Computed values

BaF$_{7}$MgTi (P2$_{1}$/c, #14) was studied in r²SCAN+U, where its mean Bader basin volume (Ba) equals 23.5 Å³, its mean Bader basin volume (Mg) equals 4.5 Å³, its mean Bader basin volume (Ti) equals 8.0 Å³ and its mean Bader basin volume (F) equals 13.8 Å³.
Ba$_{2}$BiGaP (P2$_{1}$/m, #11) was studied in r²SCAN+rVV10, where its mean Bader basin volume (Ba) equals 30.7 Å³, its mean Bader basin volume (Ga) equals 24.7 Å³, its mean Bader basin volume (Bi) equals 51.1 Å³ and its mean Bader basin volume (P) equals 35.9 Å³.
K$_{10}$SSe$_{4}$ (I4/m, #87) was studied in r²SCAN+rVV10, where its mean Bader basin volume (K) equals 24.4 Å³, its mean Bader basin volume (Se) equals 54.7 Å³ and its mean Bader basin volume (S) equals 48.4 Å³.
Within r²SCAN, AuInMgSc (F$\bar{4}$3m, #216) is found to have a mean Bader basin volume (Sc) of 11.9 Å³, a mean Bader basin volume (Mg) of 6.2 Å³, a mean Bader basin volume (Au) of 32.2 Å³ and a mean Bader basin volume (In) of 29.3 Å³.
AuSiTe (Pnma, #62) was studied in r²SCAN+rVV10, where its mean Bader basin volume (Au) equals 26.3 Å³, its mean Bader basin volume (Si) equals 14.2 Å³ and its mean Bader basin volume (Te) equals 37.3 Å³.
Within r²SCAN, AgMg$_{5}$Pt$_{4}$ (P4/mmm, #123) is found to have a mean Bader basin volume (Mg) of 5.3 Å³, a mean Bader basin volume (Pt) of 26.6 Å³ and a mean Bader basin volume (Ag) of 26.8 Å³.
Within r²SCAN, ScRu2Al (P4/mmm) is found to have a mean Bader basin volume (Sc) of 9.2 Å³, a mean Bader basin volume (Ru) of 21.4 Å³ and a mean Bader basin volume (Al) of 7.0 Å³.
Within r²SCAN, Fe$_{4}$YZn (F$\bar{4}$3m, #216) is found to have a mean Bader basin volume (Y) of 14.1 Å³, a mean Bader basin volume (Fe) of 14.8 Å³ and a mean Bader basin volume (Zn) of 16.1 Å³.
CsH$_{8}$K$_{3}$Zn$_{2}$ (P$\bar{3}$m1, #164) was studied in r²SCAN, where its mean Bader basin volume (Cs) equals 40.8 Å³, its mean Bader basin volume (K) equals 23.0 Å³, its mean Bader basin volume (Zn) equals 18.2 Å³ and its mean Bader basin volume (H) equals 13.9 Å³.
Within r²SCAN, Ge$_{2}$Pt$_{7}$Sn (I4/mmm, #139) is found to have a mean Bader basin volume (Pt) of 18.4 Å³, a mean Bader basin volume (Sn) of 13.7 Å³ and a mean Bader basin volume (Ge) of 10.8 Å³.
Within r²SCAN, Pd$_{2}$Zn$_{13}$ (C2/m, #12) is found to have a mean Bader basin volume (Pd) of 18.1 Å³ and a mean Bader basin volume (Zn) of 13.7 Å³.
AuAl5Te8 (P-42m) was studied in r²SCAN+rVV10, where its mean Bader basin volume (Au) equals 28.7 Å³, its mean Bader basin volume (Al) equals 8.8 Å³ and its mean Bader basin volume (Te) equals 44.7 Å³.
Within r²SCAN, Ca$_{3}$SnZn$_{2}$ (Cmmm, #65) is found to have a mean Bader basin volume (Ca) of 15.3 Å³, a mean Bader basin volume (Zn) of 33.2 Å³ and a mean Bader basin volume (Sn) of 42.1 Å³.
C17H10Br2F2N6 (P21/m) was studied in r²SCAN+rVV10, where its mean Bader basin volume (C) equals 9.8 Å³, its mean Bader basin volume (H) equals 6.0 Å³, its mean Bader basin volume (N) equals 12.4 Å³, its mean Bader basin volume (Br) equals 39.0 Å³ and its mean Bader basin volume (F) equals 14.3 Å³.
Within r²SCAN, CdCuF$_{6}$Li (P$\bar{3}$1c, #163) is found to have a mean Bader basin volume (Li) of 2.8 Å³, a mean Bader basin volume (Cu) of 7.0 Å³, a mean Bader basin volume (Cd) of 14.2 Å³ and a mean Bader basin volume (F) of 13.5 Å³.
Within r²SCAN+U, Cu2Ti3V(PO4)6 (P1) is found to have a mean Bader basin volume (Cu) of 13.3 Å³, a mean Bader basin volume (Ti) of 6.7 Å³, a mean Bader basin volume (V) of 7.7 Å³, a mean Bader basin volume (P) of 2.8 Å³ and a mean Bader basin volume (O) of 15.3 Å³.
Within r²SCAN, LaPd$_{5}$Sb$_{2}$ (Immm, #71) is found to have a mean Bader basin volume (La) of 22.7 Å³, a mean Bader basin volume (Pd) of 19.1 Å³ and a mean Bader basin volume (Sb) of 21.0 Å³.
LaMg$_{12}$ (I4/mmm, #139) was studied in r²SCAN, where its mean Bader basin volume (La) equals 30.2 Å³ and its mean Bader basin volume (Mg) equals 17.2 Å³.
LaNbO$_{6}$Ti (Pna2$_{1}$, #33) was studied in r²SCAN, where its mean Bader basin volume (La) equals 17.8 Å³, its mean Bader basin volume (Ti) equals 7.0 Å³, its mean Bader basin volume (Nb) equals 9.1 Å³ and its mean Bader basin volume (O) equals 13.2 Å³.
D03-ordered CoFe$_{3}$ was studied in r²SCAN, where its mean Bader basin volume (Fe) equals 11.3 Å³ and its mean Bader basin volume (Co) equals 11.9 Å³.
Within r²SCAN+U, BiLi$_{4}$MnO$_{6}$ (C2, #5) is found to have a mean Bader basin volume (Li) of 3.1 Å³, a mean Bader basin volume (Bi) of 12.1 Å³, a mean Bader basin volume (Mn) of 7.7 Å³ and a mean Bader basin volume (O) of 14.2 Å³.
AlBe$_{2}$F$_{8}$Rb (R$\bar{3}$m, #166) was studied in r²SCAN, where its mean Bader basin volume (Rb) equals 29.6 Å³, its mean Bader basin volume (Be) equals 1.3 Å³, its mean Bader basin volume (Al) equals 3.0 Å³ and its mean Bader basin volume (F) equals 16.1 Å³.
C$_{4}$Ca$_{2}$FeMgO$_{12}$ (P$\bar{1}$, #2) was studied in r²SCAN+U, where its mean Bader basin volume (Ca) equals 11.9 Å³, its mean Bader basin volume (Mg) equals 4.7 Å³, its mean Bader basin volume (Fe) equals 9.6 Å³, its mean Bader basin volume (C) equals 3.0 Å³ and its mean Bader basin volume (O) equals 13.8 Å³.
GeLa$_{2}$Pd$_{4}$Sb$_{3}$ (P$\bar{4}$m2, #115) was studied in r²SCAN, where its mean Bader basin volume (La) equals 23.1 Å³, its mean Bader basin volume (Pd) equals 20.8 Å³, its mean Bader basin volume (Ge) equals 19.3 Å³ and its mean Bader basin volume (Sb) equals 23.9 Å³.